rhombohedral Rb₂ZnU₃S₈ (R3m) by r²SCAN+rVV10 -> sizes of spin moments (with spin-orbit coupling, U) 1.76 μB, net spin moment (with spin-orbit coupling) 5.66 μB per formula unit
monoclinic Na₂Bi₂US₆ (C2/m) by r²SCAN+rVV10 -> sizes of spin moments (with spin-orbit coupling, U) 1.77 μB
monoclinic Cs₆Hg₂Cl (P2₁/c) by r²SCAN -> sizes of spin moments (with spin-orbit coupling, Hg) 0.21 μB
AuVTe4 (C2/m) by r²SCAN+rVV10 -> sizes of spin moments (with spin-orbit coupling, V) 1.94 μB
tetragonal MgCoSn (P4/nmm) by r²SCAN -> sizes of spin moments (with spin-orbit coupling, Co) 1.20 μB
orthorhombic V₄CrIr (Cmmm) by r²SCAN -> sizes of spin moments (with spin-orbit coupling, V) 0.42 μB, sizes of spin moments (with spin-orbit coupling, Cr) 0.87 μB
monoclinic Ce₄C₂IBr₄ (C2/m) by r²SCAN+rVV10 -> sizes of spin moments (with spin-orbit coupling, Ce) 0.96 μB, net spin moment (with spin-orbit coupling) 0.25 μB per formula unit
hexagonal YbPt₂B (P6₂22) by r²SCAN -> sizes of spin moments (with spin-orbit coupling, Yb) 0.32 μB, net spin moment (with spin-orbit coupling) 0.11 μB per formula unit
monoclinic Ni₄IrCu₃ (P2/c) by r²SCAN -> sizes of spin moments (with spin-orbit coupling, Ir) 0.42 μB, net spin moment (with spin-orbit coupling) 2.94 μB per formula unit
tetragonal Ti₂CoNiPt₂Al₂ (P4̄m2) by r²SCAN -> sizes of spin moments (with spin-orbit coupling, Co) 1.69 μB
AgSiTeO6 (C2/c) by r²SCAN -> sizes of spin moments (with spin-orbit coupling, Ag) 0.49 μB
monoclinic Na₄CuTeO₆ (C2/c) by r²SCAN -> sizes of spin moments (with spin-orbit coupling, Cu) 0.64 μB, net spin moment (with spin-orbit coupling) 1.00 μB per formula unit
K2NaPuF6 (P21/c) by r²SCAN+U -> sizes of spin moments (with spin-orbit coupling, Pu) 4.22 μB, net spin moment (with spin-orbit coupling) 4.86 μB per formula unit
Ag3NpI2Br6 (C2/m) by r²SCAN+rVV10 -> sizes of spin moments (with spin-orbit coupling, Np) 2.83 μB
triclinic Cu₄W₃MoO₁₆ (P1) by r²SCAN -> sizes of spin moments (with spin-orbit coupling, Cu) 0.67 μB
tetragonal CeYCu₂O₂Te₂ (P4mm) by r²SCAN -> sizes of spin moments (with spin-orbit coupling, Ce) 0.87 μB
rhombohedral CsUF₆ (R3̄) by r²SCAN+U -> sizes of spin moments (with spin-orbit coupling, U) 0.82 μB, net spin moment (with spin-orbit coupling) 0.94 μB per formula unit
Mn2Ti3Sn(PO4)6 (R3) by r²SCAN+U -> sizes of spin moments (with spin-orbit coupling, Mn) 4.33 μB
cubic HfNiRuGa (F4̄3m) by r²SCAN -> sizes of spin moments (with spin-orbit coupling, Ni) 0.39 μB, sizes of spin moments (with spin-orbit coupling, Ru) 0.22 μB, net spin moment (with spin-orbit coupling) 0.62 μB per formula unit
Sc12HfIn3 (P4/mmm) by r²SCAN -> sizes of spin moments (with spin-orbit coupling, Hf) 0.18 μB, net spin moment (with spin-orbit coupling) 5.57 μB per formula unit
monoclinic CrHfSe₄ (C2/m) by r²SCAN+rVV10 -> sizes of spin moments (with spin-orbit coupling, Cr) 2.75 μB, net spin moment (with spin-orbit coupling) 2.52 μB per formula unit
Ca3MnI8 (R-3m) by r²SCAN+U+rVV10 -> sizes of spin moments (with spin-orbit coupling, Mn) 4.66 μB
monoclinic NH₄YbP₂O₇ (P2₁/c) by r²SCAN -> sizes of spin moments (with spin-orbit coupling, Yb) 0.87 μB, net spin moment (with spin-orbit coupling) 0.92 μB per formula unit
orthorhombic CaLaNi₂Pt₆B₂ (Cmmm) by r²SCAN -> sizes of spin moments (with spin-orbit coupling, Ni) 0.40 μB
orthorhombic CrIrTe (Cmcm) by r²SCAN+rVV10 -> sizes of spin moments (with spin-orbit coupling, Cr) 2.49 μB
UBN (Cmcm) by r²SCAN -> sizes of spin moments (with spin-orbit coupling, U) 1.32 μB
ThCr2Si2-type YbIr₂Si₂ by r²SCAN -> sizes of spin moments (with spin-orbit coupling, Yb) 0.16 μB, net spin moment (with spin-orbit coupling) 0.17 μB per formula unit
tetragonal La₃BiCu₂O₈ (P4mm) by r²SCAN+U -> sizes of spin moments (with spin-orbit coupling, Cu) 0.56 μB
trigonal Ba₃Sc₂PuO₉ (P3̄m1) by r²SCAN -> sizes of spin moments (with spin-orbit coupling, Pu) 1.77 μB, net spin moment (with spin-orbit coupling) 1.75 μB per formula unit
tetragonal TiTaRh₂ (P4/mmm) by r²SCAN -> sizes of spin moments (with spin-orbit coupling, Ti) 0.34 μB
tetragonal Ca₂MnPt₄Ge₃ (P4̄m2) by r²SCAN -> sizes of spin moments (with spin-orbit coupling, Mn) 3.92 μB
Fe2Ni3Ir2 (C2/m) by r²SCAN -> sizes of spin moments (with spin-orbit coupling, Fe) 3.06 μB, sizes of spin moments (with spin-orbit coupling, Ni) 0.80 μB, sizes of spin moments (with spin-orbit coupling, Ir) 0.24 μB, net spin moment (with spin-orbit coupling) 8.60 μB per formula unit